DFT results

Crystal  Case  Functional  Remark  Isotropic ¹⁷O hyperfine coupling [MHz]  Principal ¹⁷O hyperfine value (smallest in size) [MHz]  Principal ¹⁷O hyperfine value (middle in size) [MHz]  Principal ¹⁷O hyperfine value (largest in size) [MHz]
low-density a-InGaZnO4 (ρ = 5.24 g/cm³)  O atom (neighbours Ga at 1.83 Å (which has 5 O), Zn at 1.92 Å (4 O), In at 2.08 Å (3 O); 4.94 Å from the defect) at an O vacancy holding one H (charge 0; as H on metal; the missing O was bonded to 2 Ga and 1 Zn; nearest metals Zn at 1.8 Å, Ga at 2.0 Å, Ga at 2.8 Å, Ga at 3.7 Å and Ga at 4.0 Å)  r2SCAN  not checked against measurements; a learned potential made the glass; this form is never the stable one in HSE06  -71.0  -58.0  -59.0  -96.0